Simulation summary

crystal; system; theory; remark; result
bare Ru(0001) surface; "surface Ru atom (bonded to H and 9 Ru; level with the adsorbate-free surface's top heavy atom; one of 2 alike) beside reacted SiHMe3 (split into C3H9Si (on Ru) and H (on Ru)), coverage 0.99 × 10¹⁴ cm⁻²"; r2SCAN+rVV10; other products may be lower; "d_Ru-H 1.90 Å; shortest Ru–Ru bond 2.58 Å; longest Ru–Ru bond 2.72 Å"
clean RuAl(110) slab; "surface Ru atom (bonded to H, 6 Al and 4 Ru; level with the adsorbate-free surface's top heavy atom; one of 2 alike) beside intact adsorbed HNEt2, coverage 1.00 × 10¹⁴ cm⁻²"; r2SCAN+rVV10; -; "d_Ru-H 2.01 Å; smallest bond length d(Ru–Al) 2.56 Å; longest Ru-Al bond distance 2.59 Å; shortest Ru–Ru bond 2.97 Å; longest Ru–Ru bond 2.98 Å"